Calculated properties

A sulfur-on-phosphorus substitution (S_{P}) in tetragonal In3NP2 (I-4m2, tetragonal) (sublattice concentration 1/10) was studied in DFT (r2SCAN), where its substitutional energy equals -0.62 eV.
Within r2SCAN+SOC, an arsenic-on-germanium substitution (As_{Ge}) in tetragonal PdNiGe (P4/nmm, tetragonal) (sublattice concentration 1/8) (remark: doubtful: it includes the strain energy of another functional's geometry) is found to have a substitutional energy of 0.40 eV.
Within DFT (r2SCAN), a (100)-oriented monoclinic AuInTe2 surface (P21, monoclinic) (13.7 Å slab) (remark: doubtful: it includes the strain energy of another functional's geometry) is found to have a surface energy σ of 0.03 J m⁻².
Within MACE-MPA-0 (machine-learned potential), a (100)-oriented tetragonal GeO2 surface (11.1 Å slab) is found to have a surface energy σ of 0.90 J m⁻².
CoNi2Cu5 (R3m) was studied in r2SCAN+rVV10, where its net magnetic moment μ equals 0.36 μ_B/atom.
Within SevenNet-0 (machine-learned potential), the (11-20) surface of CaAu2AgAl2 (P-3m1) (8.9 Å film) is found to have a surface energy σ of 0.84 J m⁻².
Within DFT (r2SCAN), a neutral fluorine interstitial defect (F_{i}) in monoclinic Cd6SSe3Te2 (Cm, monoclinic) (simulation box of 24 atoms) is found to have a largest displacement magnitude among host-lattice atoms of 0.266 Å.
Within HISS, a nickel-on-aluminum substitution (Ni_{Al}) in orthorhombic V6MoAl (Amm2, orthorhombic) (sublattice concentration 1/4) is found to have a density of states within about 0.4 eV of the Fermi energy of 0.632 states/eV per atom.
Within hybrid DFT (HSE06), Li substituting for Si in beta-Si3N4 (P63/m) (1 in 18) (remark: doubtful: it includes the strain energy of another functional's geometry) is found to have a substitutional energy of 8.25 eV.
Within vdW-DF-C09, a thin (10-10)-oriented layer of YAgSn (≈8 Å thick, Ag → Au substitution at the outermost Ag sites) is found to have a density of states within about 0.2 eV of the Fermi energy of 0.603 states/eV per atom.
a (001)-oriented cubic SrReF6 surface (Fm-3m, cubic) (13.0 Å slab) was studied in DFT (r2SCAN), where its E_vac − E_CBM equals 3.56 eV.
Within hybrid DFT (HSE06), a (100)-oriented orthorhombic Mn2CoAl2B2 surface (Cmmm, orthorhombic) (7.1 Å slab) is found to have a density of states within about 0.2 eV of the Fermi energy of 0.200 states/eV per atom, a spin polarization P close to the Fermi level of 15.36 % and a maximum local spin moment of 3.686 μ_B.
Within DFT (r2SCAN), tetragonal VCr5Pd2 (P-4m2, tetragonal) (remark: doubtful: this method may have relaxed the cell to another structure than the given one) is found to have a density of states within about 0.4 eV of the Fermi energy of 1.189 states/eV per atom and an E_mix (ref. V3Pd and Cr3Pd, both Pm-3n) of -9.187 meV per atom.
Within DFT (r2SCAN), a (11-20)-oriented rhombohedral Zr2GaC surface (R-3m, rhombohedral) (4.9 Å slab) is found to have a density of states within about 0.2 eV of the Fermi energy of 0.666 states/eV per atom.
Within PBEsol+SOC, a thin (110)-oriented layer of Mg2AuAg (≈9 Å thick, Ag → Cu substitution at the outermost Ag sites) is found to have a work function φ of 3.98 eV.
a (001)-oriented cubic CaSnF6 surface (Fm-3m, cubic) (4.2 Å slab) was studied in DFT (r2SCAN), where its calculated energy band gap equals 6.37 eV.
LaPd4P2 (P42/mnm) was studied in BEEF-vdW, where its density of states within about 0.4 eV of the Fermi energy equals 0.630 states/eV per atom.
MgPb6S7 (C2/m) was studied in MACE-MPA-0 (machine-learned potential), where its enthalpy of formation equals -0.63 eV/atom.
a (101)-oriented tetragonal NbPt3Al2 surface (P4/mmm, tetragonal) (10.9 Å slab) was studied in hybrid DFT (HSE06), where its work function φ equals 4.50 eV.
monoclinic Ti2ZrMoS8 (C2/m, monoclinic) was studied in hybrid DFT (HSE06) (remark: doubtful: it includes the strain energy of another functional's geometry), where its enthalpy of formation equals -1.27 eV/atom.
Within hybrid DFT (HSE06), B substituting for Si (site 3 of 5) in Ta3Si5C8 (Pm) (1 in 10) (remark: doubtful: the cell isn't fully relaxed) is found to have a density of states within about 0.4 eV of the Fermi energy of 0.252 states/eV per atom.
A thin (010)-oriented layer of AgAuCuSn (roughly 9 angstroms thick, using the ordered phase's crystallographic axes) was studied in DFT (PBEsol), where its unit cell dimension a equals 5.679 Å, its lattice constant b equals 5.861 Å, its mean distance to the closest neighbouring atom equals 2.727 Å and its height difference Δz between the highest and lowest atoms equals 7.015 Å.
A neutral calcium-on-magnesium antisite (Ca_{Mg}) in hexagonal Ca2Mg6Y (P6/mmm, hexagonal) (27-atom host supercell, chemical potentials taken from the elemental phases) was studied in DFT (PBEsol), where its formation energy equals 0.46 eV.
Ti2Rh (I4/mmm) was studied in HSEsol, where its density of states within about 0.2 eV of the Fermi energy equals 0.319 states/eV per atom and its ⟨vF⟩ equals 5.477 10⁵ m/s.